Calculated properties

[DFT (LDA)] RuNbO4 in Cmmm, No. 65: electronic density of states near the Fermi level (within about 0.2 eV) = 0.678 states/eV per atom, spin polarisation near the Fermi level = -35.82 %, maximum local spin moment = 0.602 Bohr magnetons
[DFT (LDA)] Cu3Ag3Sn2 in P4mm, No. 99, at 10 GPa: electronic density of states near the Fermi level (within about 0.2 eV) = 0.285 states/eV per atom